| formula | symmetry | theory | result | observed |
|---|---|---|---|---|
| Zn3Cd5SeTe7 | Pmm2 | M08-SO | threshold energy for strong absorption (10 per micrometer) 3.698 eV; R(589 nm) 19.16 %; index of refraction n for 589 nm light 2.557 | - |
| AlInGa2O6 | P31 | DFT-HSE06 | threshold energy for strong absorption (10 per micrometer) 5.217 eV; R(589 nm) 6.697 %; index of refraction n for 589 nm light 1.698; k at 589 nm 0.000; index of refraction n for 193 nm light 1.908; k at 193 nm 0.385 | - |
| SnPb5S3Te2Se | Cm | DFT-HSE06 | threshold energy for strong absorption (10 per micrometer) 1.677 eV; R(589 nm) 49.79 %; index of refraction n for 589 nm light 5.454; k at 589 nm 1.340; index of refraction n for 193 nm light 0.952; k at 193 nm 1.656 | - |
| HfTi2S6 | C2/m | r²SCAN0 | threshold energy for strong absorption (10 per micrometer) 2.452 eV; R(589 nm) 31.99 %; index of refraction n for 589 nm light 3.603; k at 589 nm 0.045; index of refraction n for 193 nm light 1.898; k at 193 nm 1.893 | - |
| Cs2Rb2RhO4 | Cm | SCAN | threshold energy for strong absorption (10 per micrometer) 2.010 eV; R(589 nm) 23.71 %; index of refraction n for 589 nm light 2.690; k at 589 nm 0.699; index of refraction n for 193 nm light 1.907; k at 193 nm 0.857 | - |
| CoRhAs2P2 | Pc | DFT-PBEsol | threshold energy for strong absorption (10 per micrometer) 0.977 eV; R(589 nm) 51.04 %; index of refraction n for 589 nm light 5.320; index of refraction n for 193 nm light 1.390; k at 193 nm 2.480 | - |
| Sr3Al3SiGeNbO14 | P3 | DD-PBE0 | threshold energy for strong absorption (10 per micrometer) 6.823 eV; R(589 nm) 6.777 %; index of refraction n for 589 nm light 1.704; k at 589 nm 0.000; index of refraction n for 193 nm light 1.997; k at 193 nm 0.000 | - |
| Al2TaNbO8 | P2 | DFT-HSE06 | threshold energy for strong absorption (10 per micrometer) 5.308 eV; R(589 nm) 12.77 %; index of refraction n for 589 nm light 2.112; k at 589 nm 0.000; index of refraction n for 193 nm light 2.771; k at 193 nm 0.894 | - |
| Ba2BiSbO6 | C2/m | DFT-PBEsol | threshold energy for strong absorption (10 per micrometer) 2.735 eV; R(589 nm) 20.07 %; index of refraction n for 589 nm light 2.623; k at 589 nm 0.000; index of refraction n for 193 nm light 2.136; k at 193 nm 1.119 | - |
| AlGa7Ge4O20 | P2 | DFT-HSE06 | threshold energy for strong absorption (10 per micrometer) 5.834 eV; R(589 nm) 7.142 %; index of refraction n for 589 nm light 1.729; k at 589 nm 0.000; index of refraction n for 193 nm light 1.996; k at 193 nm 0.203 | - |
| Ag2AuVTe4 | P-42m | DFT-r2SCAN | threshold energy for strong absorption (10 per micrometer) 1.315 eV; R(589 nm) 33.40 %; index of refraction n for 589 nm light 2.455; k at 589 nm 1.676; index of refraction n for 193 nm light 1.946; k at 193 nm 1.638 | - |
| SrYCuSTe2 | Cmcm | DFT-HSE06 | threshold energy for strong absorption (10 per micrometer) 2.940 eV; R(589 nm) 26.93 %; index of refraction n for 589 nm light 3.149; k at 589 nm 0.152; index of refraction n for 193 nm light 2.093; k at 193 nm 1.895 | - |
| Sr2Sc2Ag2Te3Se3 | Amm2 | r²SCANh | threshold energy for strong absorption (10 per micrometer) 2.489 eV; R(589 nm) 28.34 %; index of refraction n for 589 nm light 3.274; k at 589 nm 0.091; index of refraction n for 193 nm light 1.968; k at 193 nm 1.860 | - |
| Bi2TaNbO8 | P2 | DFT-r2SCAN | threshold energy for strong absorption (10 per micrometer) 3.443 eV; R(589 nm) 19.99 %; index of refraction n for 589 nm light 2.617; k at 589 nm 0.000; index of refraction n for 193 nm light 2.291; k at 193 nm 1.675 | - |
| Na2Sb2Se3S | Pm | CAM-B3LYP | threshold energy for strong absorption (10 per micrometer) 4.350 eV; R(589 nm) 22.32 %; index of refraction n for 589 nm light 2.791; k at 589 nm 0.000; index of refraction n for 193 nm light 3.037; k at 193 nm 3.218 | - |
| Mg2GaAl2InO8 | Cm | DFT-HSE06 | threshold energy for strong absorption (10 per micrometer) 5.987 eV; R(589 nm) 7.183 %; index of refraction n for 589 nm light 1.732; k at 589 nm 0.000; index of refraction n for 193 nm light 1.940; k at 193 nm 0.211 | - |
| MgP4 | P21/c | r²SCANh | threshold energy for strong absorption (10 per micrometer) 2.882 eV; R(589 nm) 29.00 %; index of refraction n for 589 nm light 3.332; k at 589 nm 0.091; index of refraction n for 193 nm light 2.623; k at 193 nm 2.518 | - |
| CsAsF4 | C2 | DFT-PBEsol | threshold energy for strong absorption (10 per micrometer) 4.981 eV; R(589 nm) 5.402 %; index of refraction n for 589 nm light 1.606; k at 589 nm 0.000; index of refraction n for 193 nm light 2.114; k at 193 nm 0.265 | - |
| Si2Sb2Te3S3 | P1 | r²SCAN+D3(BJ) | threshold energy for strong absorption (10 per micrometer) 1.692 eV; R(589 nm) 43.89 %; index of refraction n for 589 nm light 4.463; index of refraction n for 193 nm light 1.645; k at 193 nm 1.876 | - |
| PbTaNbV2O11 | R3m | DD-RSH-CAM | threshold energy for strong absorption (10 per micrometer) 5.650 eV; R(589 nm) 11.74 %; index of refraction n for 589 nm light 2.042; k at 589 nm 0.000; index of refraction n for 193 nm light 2.864; k at 193 nm 0.907 | - |
| L-Mg2NF | - | DFT-PBEsol | threshold energy for strong absorption (10 per micrometer) 3.616 eV; R(589 nm) 12.52 %; index of refraction n for 589 nm light 2.095; k at 589 nm 0.001; index of refraction n for 193 nm light 2.202; k at 193 nm 1.117 | - |
| In2Sb4O8BrCl | I4/mmm | DFT-r2SCAN | threshold energy for strong absorption (10 per micrometer) 3.288 eV; R(589 nm) 19.82 %; index of refraction n for 589 nm light 2.604; k at 589 nm 0.035; index of refraction n for 193 nm light 1.858; k at 193 nm 1.915 | - |
| wurtzite ZnO | P63mc | SCAN | threshold energy for strong absorption (10 per micrometer) 2.739 eV; R(589 nm) 11.79 %; index of refraction n for 589 nm light 1.994; k at 589 nm 0.279; index of refraction n for 193 nm light 2.073; k at 193 nm 0.449 | refractive index = 2.013 (zincite, at 589 nm) |
| MgBeGe2P4 | C2 | DFT-PBEsol | threshold energy for strong absorption (10 per micrometer) 2.085 eV; R(589 nm) 37.05 %; index of refraction n for 589 nm light 4.048; k at 589 nm 0.486; index of refraction n for 193 nm light 1.482; k at 193 nm 2.618 | - |